First-principles data

Q: What does r²SCAN+rVV10 give for a surface O atom (bonded to 3 Al, and to Si of the adsorbate; level with the adsorbate-free surface's top heavy atom) beside reacted trisilylamine (split into H8NSi3 (on Al and O) and H (on Al)) on clean (0001)-oriented α-Al2O3 surface (θ = 0.73 nm⁻²) (remark: other products may be lower)?
A: The min. O-Al bond distance is 1.88 Å, the longest O-Al bond distance is 2.01 Å and the oxygen–silicon bond distance to the adsorbate is 2.02 Å.

Q: What does rev-vdW-DF2 give for CH3C(O)O adsorbed on Ir(111) precovered with 9.7 O per nm² (1.03 nm² cell) (remark: this method missed its lab check on clean surfaces; the layer rearranges into a higher form than its reference, and a lower one may exist; the search may have missed a lower arrangement of the layer)?
A: The formation energy referenced to gas-phase CH4, H2O and H2 is 2.12 eV and the coverage-induced change in adsorption energy from the clean surface (positive if weaker) is 0.75 eV.